Calculated properties

Q: What does r²SCAN give for LaFeSn3 (I4mm)?
A: The site moments (La) is -0.14 μB and the site moments (Fe) is 2.10 μB.

Task: estimate the r2SCAN + spin-orbit coupling result for AgClO4·H2O (Pbca).
Answer: valence spin splitting 0.00 meV, valence spin splitting coefficient α 0.00 eV Å, conduction spin splitting 0.00 meV and conduction spin splitting coefficient α 0.00 eV Å

Task: estimate the r2SCAN+U result for MnZnSiO$_5$ (P-1).
Answer: field gradient Vzz (Zn) -8.40 ×10²¹ V/m², field gradient's asymmetry (Zn) 0.90, quadrupole coupling size (Zn) 24.8 MHz, highest NQR line (Zn) 6.66 MHz, field gradient Vzz (Si) -1.92 ×10²¹ V/m² and field gradient's asymmetry (Si) 0.45

Q: What does r2SCAN+rVV10 give for Ga$_2$InRbI$_8$ (P-3)?
A: The field gradient Vzz (Rb) is 0.23 ×10²¹ V/m², the field gradient's asymmetry (Rb) is 0.00, the quadrupole coupling size (Rb) is 0.734 MHz, the highest NQR line (Rb) is 0.367 MHz, the field gradient Vzz (In) is -2.00 ×10²¹ V/m² and the field gradient's asymmetry (In) is 0.00.

Q: What does r2SCAN+rVV10 give for C$_8$H$_7$N$_3$O$_3$S (P-1)?
A: The mean Bader basin volume (C) is 7.9 Å³, the mean Bader basin volume (H) is 6.2 Å³, the mean Bader basin volume (O) is 16.1 Å³, the mean Bader basin volume (N) is 13.6 Å³ and the mean Bader basin volume (S) is 20.8 Å³.

Q: What does r2SCAN + spin-orbit coupling give for Na$_2$Ge$_2$Se$_5$ (Pna2$_1$)?
A: The valence spin splitting is 0.00 meV, the conduction spin splitting is 0.00 meV and the conduction spin splitting coefficient α is 0.08 eV Å.

Task: estimate the r²SCAN result for GaBa$_4$Ge$_3$ (Pmm2).
Answer: mean Bader charge (Ba) 1.14 e, mean Bader charge (Ga) -0.87 e and mean Bader charge (Ge) -1.23 e

Task: estimate the r2SCAN+rVV10 result for C$_{18}$H$_{30}$CoN$_8$O$_{10}$ (P-1).
Answer: elastic constant (C45) 0.9 GPa, elastic constant (C46) -3.2 GPa and elastic constant (C56) 0.8 GPa

Task: estimate the r2SCAN+rVV10 result for YNdRb$_2$Se$_4$ (P2/m).
Answer: hole mass (along a) 0.54 m_e, hole mass (along b) 0.54 m_e and hole mass (normal to the ab plane) 3.2 m_e

Q: What does r²SCAN give for Co5Ni2Pt (Pmmn)?
A: The mean Bader basin volume (Co) is 10.5 Å³, the mean Bader basin volume (Ni) is 10.6 Å³ and the mean Bader basin volume (Pt) is 16.6 Å³.

Q: What does r2SCAN+rVV10 give for Rb2BaPaSe4 (P2/m)?
A: The electron density of states mass is 8.2 m_e, the effective density of conduction states at 300 K is 5.8e+20 per cm³, the distance to the next conduction band of its spin is 0.03 eV, the hole density of states mass is 24 m_e, the effective density of valence states at 300 K is 2.9e+21 per cm³ and the distance to the next valence band of its spin is 1.37 eV.

Task: estimate the r2SCAN+rVV10 result for IrRhSr$_2$ (Cm).
Answer: net moment 0.00 μB per atom

Q: What does r2SCAN+rVV10 give for SrTe$_3$ (P4/mmm)?
A: The reflectance (450 nm) is 61 %, the reflectance (550 nm) is 85 %, the reflectance (633 nm) is 92 % and the reflectance (650 nm) is 93 %.

Task: estimate the r2SCAN+rVV10 result for La2AgBi4 (P-4m2).
Answer: unscreened plasma energy of free electrons 4.60 eV, least unscreened plasma energy over polarisations 2.27 eV, lowest plasmon 12.59 eV, sunlight absorbed by an opaque piece 44 %, daylight through a 10 nm film 34 % and width of hyperbolic range 0.00 eV

Q: What does r2SCAN+rVV10 give for ThCu$_2$Ra$_2$Se$_5$ (C2/m)?
A: The mean Bader basin volume (Ra) is 30.4 Å³, the mean Bader basin volume (Cu) is 14.9 Å³, the mean Bader basin volume (Th) is 21.6 Å³ and the mean Bader basin volume (Se) is 32.4 Å³.

Task: estimate the r²SCAN result for Au8Sn2Si (C2/m).
Answer: mean Bader charge (Au) -0.34 e, mean Bader charge (Sn) 0.84 e and mean Bader charge (Si) 1.07 e

Task: estimate the r²SCAN result for NiPd2Cu (Fm-3m).
Answer: permittivity at 633 nm (ε1) -14 and permittivity at 633 nm (ε2) 21

Q: What does r2SCAN+rVV10 shifted to the HSE06 gap give for In$_2$MgTe$_4$ (P-42m)?
A: The refractive index at 589 nm (across c) is 3.20 and the refractive index at 589 nm (along c) is 3.30.

Task: estimate the r2SCAN+U result for FrFe2F6 (I41/amd).
Answer: net moment 0.00 μB per atom

Task: estimate the r²SCAN result for TiRh2Pd (P4/mmm).
Answer: absorption of a small sphere in water (400 to 700 nm) 6.8 μm²/μm³ and absorption of a small sphere in water (700 to 1350 nm) 2.8 μm²/μm³

Q: What does r²SCAN give for Re$_2$La$_3$O$_{10}$ (C2/m)?
A: The electron mass (along b) is 2.8 m_e, the electron mass (normal to the bc plane) is 3.4 m_e and the electron mass (along c) is 9.2 m_e.

Q: What does HSE give for NaCl-type SrSe?
A: The theoretical band gap is 3.06 eV.
Experimentally, it has a band gap of 3.81 eV (NaCl type, single crystal, 2 K, indirect, X conduction band to Γ valence band).

Q: What does r2SCAN+U give for SrCo$_2$(PO$_4$)$_2$·2H$_2$O (C2/m)?
A: The net moment is 0.00 μB per atom.

Task: estimate the r²SCAN result for Y2MgAg3 (P-3m1).
Answer: resistivity times mean free path along worst axis 18.7 ×10⁻¹⁶ Ω m²

Task: estimate the HSE result for NaDyIn2Cl6 (R3) (remark: 4f levels left out).
Answer: theoretical band gap 4.45 eV

Task: estimate the r²SCAN result for RuFeMn$_2$ (F-43m).
Answer: plasma frequency 2.48 eV, rms Fermi velocity 1.81 ×10⁵ m/s and resistivity times mean free path 17.4 ×10⁻¹⁶ Ω m²

Q: What does r²SCAN give for Ag$_5$Te$_4$ (I4/m)?
A: The volume is 24.6 Å³ per atom.

Q: What does r²SCAN give for CoSbP (P2$_1$/c)?
A: The electron mass (at 10° from c) is 0.47 m_e, the electron mass (at 10° from the normal to the bc plane) is 1.3 m_e and the electron mass (along b) is 3.3 m_e.

Task: estimate the r2SCAN+U result for V$_2$Li$_4$F$_9$ (P-3c1).
Answer: nearest neighbours (V–F) 1.96 Å and nearest neighbours (Li–F) 1.97 Å

Task: estimate the r2SCAN+U result for MnMgAc$_2$O$_6$ (Fm-3m).
Answer: electron density of states mass 1.3 m_e, effective density of conduction states at 300 K 3.6e+19 per cm³, distance to the next conduction band of its spin 0.41 eV, hole mass 3.2 m_e, hole density of states mass 8.5 m_e and effective density of valence states at 300 K 6.3e+20 per cm³

Task: estimate the r2SCAN shifted to the HSE06 gap result for Bi$_2$TmO$_4$Br (P4/mmm).
Answer: refractive index at 589 nm (across c) 2.39 and refractive index at 589 nm (along c) 2.31

Task: estimate the r2SCAN+rVV10 result for MgIn12Bi6 (R-3m).
Answer: interband ε2 (3 eV) 12 and interband ε2 (5 eV) 2.6